Calculated properties

Randomly distributed substitutional W on Al sites in Al (space group Fm3̄m, cubic) (2.9 per 100 lattice sites) was studied in PBEsol, where its shortest distance from W to the nearest W equals 2.72 Å, its shortest distance from W to the nearest Al equals 2.68 Å and its shortest distance from Al to the nearest Al equals 2.67 Å.

Within HSE06 on r2SCAN geometries, an O atom (neighbours Ga at 1.89 Å (which has 4 O), Ga at 1.93 Å (4 O), Ga at 1.97 Å (5 O); 2.45 Å from the defect) at an O vacancy holding two H (charge 0; as two H on metals; the missing O was bonded to 3 Ga; nearest metals Ga at 1.6 Å, Ga at 2.1 Å, Ga at 2.4 Å, In at 3.3 Å and Ga at 3.4 Å) in non-crystalline In-Ga oxide of metal composition In:Ga = 1:1 (remark: such values missed their lab check; a learned potential made the glass; includes a lasting rearrangement of the glass) is found to have a quadrupole coupling C_Q of ¹⁷O of 5.09 MHz and a field-gradient asymmetry η of 0.54.

N on O's site in ZrSiO4 (space group I41/amd) (charge +3, spin 1, about C1 symmetry, nucleus: O with 1 Si at 1.63 Å and 2 Zr at 2.12 to 2.27 Å, 2.91 Å from the atom with the most spin) was studied in r2SCAN on HSE06 geometries (remark: this charge is never the stable one; a lower, rearranged state exists), where its quadrupole coupling eQVzz/h of ¹⁷O equals -2.59 MHz and its net spin on the atom (in its Voronoi cell) equals 0.011 electrons.

Within r2SCAN, an O atom (bonded to 2 Ga; to 2 Ga and 1 Zn without the defect; 2.27 Å from the defect) at an O vacancy (charge +2; the missing O was bonded to 1 Ga and 2 Zn; nearest metals Ga at 1.9 Å, Zn at 2.6 Å, Zn at 3.0 Å, Ga at 3.0 Å and Zn at 3.6 Å) in non-crystalline Ga-Zn oxide of metal composition Ga:Zn = 1:2 (remark: not checked against measurements; a learned potential made the glass; without the cell's charged background, about 0.2 eV higher per unit of positive charge; with the core hole its sign may differ) is found to have an initial-state O 1s binding-energy shift (relative to its element's mean in the defect-free film) of -0.89 eV and an initial-state O 1s binding-energy shift (relative to the same atom without the defect) of -0.50 eV.

Within rev-vdW-DF2, an ordered monolayer of the thiol C7H8S (R-SH → RS* + H*, R = benzyl, H* on a surface anion) on clean monoclinic HfO₂(001) (3.79 molecules per nm², 2 per cell) (remark: this kind of calculation missed its lab check) is found to have a monolayer thickness (from the uncoated surface's top atom to the molecules', not counting H) of 5.3 Å.

A Cr_{Al} center in luzonite Ga₀.₇₅Al₀.₂₅As (space group P4̄3m, cubic) (an ordered alloy) was studied in DD-RSH-CAM (remark: this method missed its lab check), where its lowest stable charge equals -1 e.

Within RPBE//rev-vdW-DF2, the elementary step W(CH₃)₆* → W(CH₃)₅* + CH₃* on the Si-terminated tetragonal WSi₂(112) slab bearing 6.4 Cl per nm² (1.24 nm² cell) (remark: the layer has a lower arrangement that the search missed; the surface itself rearranges; the layer rearranges into a higher form than its reference, and a lower one may exist; may include a further rebuilding of the surface; any barrier to entering the layer is left out; no saddle, as the path falls straight to the products; further bonds break past the saddle) is found to have an energy of the proposed path's top relative to the gas-phase reactant of 1.24 eV.

A freestanding 0.57 nm (001) film of PTa (space group I4₁md, tetragonal) (4 atomic layers, unlike faces with the top one Ta-terminated, with 9 F atoms/nm² adsorbed in an ordered layer on the top face) was studied in RPBE on rescaled r2SCAN geometries, where its density of states at the Fermi level (per atom of the conductor) equals 0.562 states/(eV atom).